Calculations on the (110) face of Ni2 V1 Zn1 (P4/mmm) (film 5.4 angstroms in thickness) with r2SCAN yield a work function of 4.53 eV. Calculations on the (100) face of La4 Se3 Sn1 (I4/mmm) (film 9.2 angstroms in thickness) with HSE06 yield a work function of 2.81 eV. With HSE06, we obtain for the (110) face of Mg1 Sc1 Zr2 (P4mm) (film 6.7 angstroms in thickness) a work function of 3.45 eV. With r2SCAN, we obtain for the (100) surface of HfPtNiZn (I-4m2) (5.9 Å film) a work function of 4.22 eV. With HISS+SOC, we obtain for the (100) surface of MgY2Ga2 (P4/mbm) (14.6 Å film) a work function of 3.27 eV. Calculations on the (110) face of C1 N1 Nb2 (Cmc21) (film 8.2 angstroms in thickness) with r2SCAN+SOC yield a work function of 2.86 eV. Calculations on the (010) surface of SnGe3 (Imm2) (13.7 Å film, hydrogen-capped) with r2SCAN yield a work function of 4.33 eV. With r2SCAN, we obtain for the (110) surface of Sc4WRu5 (P4/mmm) (8.9 Å film) a work function of 4.17 eV. Calculations on the (100) surface of Ta5Co (Cmmm) (9.1 Å film) with HSE06 yield a work function of 4.70 eV. Calculations on the (100) face of As1 Y1 Zr1 (P4/nmm) (film 8.1 angstroms in thickness) with MS0 yield a work function of 3.58 eV. With HSE06, we obtain for the (100) face of Co1 Pt3 (I4/mmm) (film 3.8 angstroms in thickness) a work function of 5.23 eV. With r2SCAN, we obtain for the (100) surface of ScSnTe (P4/nmm) (10.1 Å film) a work function of 4.50 eV.